We ran transition-state theory with Eckart tunneling on PBE0-D3(BJ)//ωB97X-D3(BJ) on the gas-phase abstraction Co(EtCp)2 + H → Co(cyclo[C(CH2CH2)CHCHCHCH])(EtCp) + H2 (remark: not checked against measurements) and found that its log10 k at 100 °C (high-pressure limit, k in cm³ molecule⁻¹ s⁻¹) is -14.4, its log10 k at 200 °C (high-pressure limit, k in cm³ molecule⁻¹ s⁻¹) is -13.6, its log10 k at 300 °C (high-pressure limit, k in cm³ molecule⁻¹ s⁻¹) is -13.1 and its log10 k at 400 °C (high-pressure limit, k in cm³ molecule⁻¹ s⁻¹) is -12.7.